Computed values

compound & symmetry & system & method & remark & result \\
\hline
Sc₂InN₃(100) & C2/m, No. 12 & 4.8 Å thin film & DFT-PBE & - & work function φ 4.1 eV \\
BaSrHfZrO₆ & P4/mmm, No. 123 & La_Zr, sublattice concentration 1/4 & MACE-MPA-0+D3(BJ) (machine-learned potential) & - & substitution energy 3.6 eV \\
TiTaNbC3 & I4mm & (110) surface, 8.9 Å film & DFT-PBE & - & DOS within ~0.2 eV of E_F 0.258 states/eV per atom \\
ZnSiN2 & R3m & (11-20) surface, 6.1 Å film & DFT-PBE & doubtful: it includes the strain energy of another functional's geometry & specific surface energy 1.0 J/m² \\